DFT-HSE06 gives substitutional zinc neighboring substitutional bismuth in diamond cubic silicon [Fd-3m] (charge 0, spin 1/2, about Cs symmetry, nucleus: Si with 4 Si at 2.35 to 2.36 Å, 3.76 Å from the atom with the most spin) (remark: probably depends on the cell's size; the isotropic part lacks core polarization) a ²⁹Si a_iso of -11.7 MHz and a silicon-29 dipolar hyperfine coupling constant (A∥ − A_iso)/2 of -4.95 MHz.
r2SCAN on HSE06 geometries predicts that a substitutional vanadium impurity at the silicon site neighboring a substitutional magnesium impurity at the silicon site in 4H-silicon carbide [P6_3mc] (4H polytype, charge 0, spin 1/2, on the hexagonal site of Si and the quasi-cubic site of Si, about C1 symmetry, nucleus: Si with 4 C at 1.86 to 1.89 Å, 1.86 Å from the atom with the most spin) (remark: the isotropic part lacks core polarization) has a ²⁹Si a_iso of 23.2 MHz and a silicon-29 dipolar hyperfine coupling constant (A∥ − A_iso)/2 of 0.16 MHz.
DFT-HSE06 predicts that a substitutional titanium impurity at the silicon site neighboring a substitutional magnesium impurity at the silicon site in beta-silicon nitride (charge -1, spin 1/2, about C1 symmetry, nucleus: Si with 4 N at 1.72 to 1.74 Å, 1.74 Å from the atom with the most spin, the lower in isotropic coupling's size of 2 such) (remark: the isotropic part lacks core polarization) has a ²⁹Si a_iso of 28.1 MHz and a silicon-29 dipolar hyperfine coupling constant (A∥ − A_iso)/2 of 0.41 MHz.
PBEsol on HSE06 geometries gives a substitutional iridium impurity at the silicon site in low quartz (silica) (charge -1, spin 1, about C2 symmetry, nucleus: Si with 4 O at 1.60 to 1.62 Å, 3.03 Å from the atom with the most spin, mean of 2 alike) (remark: the isotropic part lacks core polarization) a ²⁹Si a_iso of 2.92 MHz and a silicon-29 dipolar hyperfine coupling constant (A∥ − A_iso)/2 of -0.51 MHz.
r2SCAN on HSE06 geometries predicts that a substitutional manganese impurity at the silicon site in zinc-blende GeSi (an ordered alloy, charge +1, spin 1, about Td symmetry, nucleus: Si with 4 Ge at 2.39 to 2.41 Å, 3.94 Å from the atom with the most spin, mean of 12 alike) (remark: may be spin-contaminated; the isotropic part lacks core polarization) has a ²⁹Si a_iso of -6.04 MHz and a silicon-29 dipolar hyperfine coupling constant (A∥ − A_iso)/2 of 0.63 MHz.